Simulation summary

Calculations on the band of the bend of NH bonded to N and Ru (the lower in wavenumber of 2 such; one mode per cell) at the reacting site after the step O-Ru(EtCp)* + N2H4 → O-Ru(NHNH2)* + EtCpH (earlier: Ru(EtCp)(dmpd) binds at O-H and loses dmpd as Hdmpd; dmpd = 2,4-dimethylpentadienyl) on α-cristobalite SiO2(101) with 4.9 single silanols per nm² (1.6 nm² cell) with DFT-PBEsol (remark: not checked against measurements; the product may have lower forms) yield an out-of-plane IR intensity per cell of 6.9 km/mol.